Computed values

GaAlTe5 (I-4) | r2SCAN+rVV10 | magnetic moment 0.00 μB per atom